Within DFT-r2SCAN, Sr2AgZn3 (Cm) is found to have a Sr 4d projected DOS at the Fermi level (states/eV per Sr atom) of 0.92, an Ag 4d projected DOS at the Fermi level (states/eV per Ag atom) of 0.038 and a Zn 3d projected DOS at the Fermi level (states/eV per Zn atom) of 0.006.

Within DFT-r2SCAN, CaAuZn5 (Pnma) is found to have a Ca 3d projected DOS at the Fermi level (states/eV per Ca atom) of 0.26, an Au 5d projected DOS at the Fermi level (states/eV per Au atom) of 0.029 and a Zn 3d projected DOS at the Fermi level (states/eV per Zn atom) of 0.003.

Ca6Pd5Sn (Immm) was studied in DFT-r2SCAN, where its Ca 3d projected DOS at the Fermi level (states/eV per Ca atom) equals 0.30, its Pd 4d projected DOS at the Fermi level (states/eV per Pd atom) equals 0.15, its Sn 5s projected DOS at the Fermi level (states/eV per Sn atom) equals 0.014 and its Sn 5p projected DOS at the Fermi level (states/eV per Sn atom) equals 0.91.

Within DFT-r2SCAN, Cr2Rh3Ir3 (Pmmm) is found to have a Cr 3d projected DOS at the Fermi level (states/eV per Cr atom) of 0.88, a Rh 4d projected DOS at the Fermi level (states/eV per Rh atom) of 0.73 and an Ir 5d projected DOS at the Fermi level (states/eV per Ir atom) of 0.75.

LaIr3Ga2 (P6/mmm) was studied in DFT-r2SCAN, where its La 5d projected DOS at the Fermi level (states/eV per La atom) equals 0.52, its La 4f projected DOS at the Fermi level (states/eV per La atom) equals 0.084, its Ir 5d projected DOS at the Fermi level (states/eV per Ir atom) equals 0.59, its Ga 4s projected DOS at the Fermi level (states/eV per Ga atom) equals 0.033 and its Ga 4p projected DOS at the Fermi level (states/eV per Ga atom) equals 0.31.

Within DFT-r2SCAN, Sr3Sn4Sb (I4/mcm) is found to have a Sr 4d projected DOS at the Fermi level (states/eV per Sr atom) of 0.28, a Sn 5s projected DOS at the Fermi level (states/eV per Sn atom) of 0.057, a Sn 5p projected DOS at the Fermi level (states/eV per Sn atom) of 0.42, a Sb 5s projected DOS at the Fermi level (states/eV per Sb atom) of 0.006 and a Sb 5p projected DOS at the Fermi level (states/eV per Sb atom) of 1.45.

Ti3VC2Sb2 (P3m1) was studied in DFT-r2SCAN, where its Ti 3d projected DOS at the Fermi level (states/eV per Ti atom) equals 0.68, its V 3d projected DOS at the Fermi level (states/eV per V atom) equals 0.60, its C 2p projected DOS at the Fermi level (states/eV per C atom) equals 0.066, its Sb 5s projected DOS at the Fermi level (states/eV per Sb atom) equals 0.022 and its Sb 5p projected DOS at the Fermi level (states/eV per Sb atom) equals 0.25.

Within r2SCAN+rVV10, Y5In2Bi2 (Cmce) is found to have an Y 4d projected DOS at the Fermi level (states/eV per Y atom) of 0.64, an In 5s projected DOS at the Fermi level (states/eV per In atom) of 0.006, an In 5p projected DOS at the Fermi level (states/eV per In atom) of 0.079, a Bi 6s projected DOS at the Fermi level (states/eV per Bi atom) of 0.004 and a Bi 6p projected DOS at the Fermi level (states/eV per Bi atom) of 0.027.

Y3Al11 (Immm) was studied in DFT-r2SCAN, where its Y 4d projected DOS at the Fermi level (states/eV per Y atom) equals 0.38 and its Al 3p projected DOS at the Fermi level (states/eV per Al atom) equals 0.18.

Within DFT-r2SCAN, CaCuZn (C2/m) is found to have a Ca 3d projected DOS at the Fermi level (states/eV per Ca atom) of 0.56, a Cu 3d projected DOS at the Fermi level (states/eV per Cu atom) of 0.071 and a Zn 3d projected DOS at the Fermi level (states/eV per Zn atom) of 0.006.

YTiGe4 (Amm2) was studied in DFT-r2SCAN, where its Y 4d projected DOS at the Fermi level (states/eV per Y atom) equals 0.42, its Ti 3d projected DOS at the Fermi level (states/eV per Ti atom) equals 0.60, its Ge 4s projected DOS at the Fermi level (states/eV per Ge atom) equals 0.016 and its Ge 4p projected DOS at the Fermi level (states/eV per Ge atom) equals 0.17.

Within DFT-r2SCAN, Ti4C3As (P6_3/mmc) is found to have a Ti 3d projected DOS at the Fermi level (states/eV per Ti atom) of 0.64, a C 2p projected DOS at the Fermi level (states/eV per C atom) of 0.12, an As 4s projected DOS at the Fermi level (states/eV per As atom) of 0.014 and an As 4p projected DOS at the Fermi level (states/eV per As atom) of 0.65.

Mn5Pd6Au (Immm) was studied in DFT-r2SCAN, where its Mn 3d projected DOS at the Fermi level (states/eV per Mn atom) equals 0.12, its Pd 4d projected DOS at the Fermi level (states/eV per Pd atom) equals 0.057 and its Au 5d projected DOS at the Fermi level (states/eV per Au atom) equals 0.054.

Within DFT-r2SCAN, Zr2PdGa (P4/mmm) is found to have a Zr 4d projected DOS at the Fermi level (states/eV per Zr atom) of 1.30, a Pd 4d projected DOS at the Fermi level (states/eV per Pd atom) of 0.32, a Ga 4s projected DOS at the Fermi level (states/eV per Ga atom) of 0.020 and a Ga 4p projected DOS at the Fermi level (states/eV per Ga atom) of 0.35.

La2YNi4Ga2 (C2/m) was studied in DFT-r2SCAN, where its La 5d projected DOS at the Fermi level (states/eV per La atom) equals 0.66, its La 4f projected DOS at the Fermi level (states/eV per La atom) equals 0.072, its Y 4d projected DOS at the Fermi level (states/eV per Y atom) equals 0.55, its Ni 3d projected DOS at the Fermi level (states/eV per Ni atom) equals 0.47, its Ga 4s projected DOS at the Fermi level (states/eV per Ga atom) equals 0.030 and its Ga 4p projected DOS at the Fermi level (states/eV per Ga atom) equals 0.47.

Within DFT-r2SCAN, RhGaSn (F-43m) is found to have a Rh 4d projected DOS at the Fermi level (states/eV per Rh atom) of 0.51, a Ga 4s projected DOS at the Fermi level (states/eV per Ga atom) of 0.12, a Ga 4p projected DOS at the Fermi level (states/eV per Ga atom) of 0.33, a Sn 5s projected DOS at the Fermi level (states/eV per Sn atom) of 0.094 and a Sn 5p projected DOS at the Fermi level (states/eV per Sn atom) of 0.37.

Within DFT-r2SCAN, Zr12PtIn3 (P4/mmm) is found to have a Zr 4d projected DOS at the Fermi level (states/eV per Zr atom) of 1.09, a Pt 5d projected DOS at the Fermi level (states/eV per Pt atom) of 0.41, an In 5s projected DOS at the Fermi level (states/eV per In atom) of 0.023 and an In 5p projected DOS at the Fermi level (states/eV per In atom) of 0.23.

Within DFT-r2SCAN, Mn2Sn (Pnma) is found to have a Mn 3d projected DOS at the Fermi level (states/eV per Mn atom) of 0.71, a Sn 5s projected DOS at the Fermi level (states/eV per Sn atom) of 0.040 and a Sn 5p projected DOS at the Fermi level (states/eV per Sn atom) of 0.29.

ThCr2Si2-type KNi2Se2 was studied in DFT-r2SCAN, where its Ni 3d projected DOS at the Fermi level (states/eV per Ni atom) equals 0.77 and its Se 4p projected DOS at the Fermi level (states/eV per Se atom) equals 0.51.

Within DFT-r2SCAN, VPd12Al3 (P4/mmm) is found to have a V 3d projected DOS at the Fermi level (states/eV per V atom) of 1.58, a Pd 4d projected DOS at the Fermi level (states/eV per Pd atom) of 0.61 and an Al 3p projected DOS at the Fermi level (states/eV per Al atom) of 0.14.

La2PdAu (Pmc21) was studied in DFT-r2SCAN, where its La 5d projected DOS at the Fermi level (states/eV per La atom) equals 1.15, its La 4f projected DOS at the Fermi level (states/eV per La atom) equals 0.11, its Pd 4d projected DOS at the Fermi level (states/eV per Pd atom) equals 0.11 and its Au 5d projected DOS at the Fermi level (states/eV per Au atom) equals 0.061.

Within DFT-r2SCAN, V3Fe (P4/mmm) is found to have a V 3d projected DOS at the Fermi level (states/eV per V atom) of 0.63 and a Fe 3d projected DOS at the Fermi level (states/eV per Fe atom) of 0.28.

Within r2SCAN+rVV10, Cs3In2I5Br2 (I4/mmm) is found to have an In 5s projected DOS at the Fermi level (states/eV per In atom) of 0.38, an In 5p projected DOS at the Fermi level (states/eV per In atom) of 0.094, an I 5p projected DOS at the Fermi level (states/eV per I atom) of 0.12 and a Br 4p projected DOS at the Fermi level (states/eV per Br atom) of 0.070.

Within DFT-r2SCAN, CaHf2F11 (Ibam) is found to have a Ca 3d projected DOS at the Fermi level (states/eV per Ca atom) of 0.013, a Hf 5d projected DOS at the Fermi level (states/eV per Hf atom) of 0.012 and a F 2p projected DOS at the Fermi level (states/eV per F atom) of 0.92.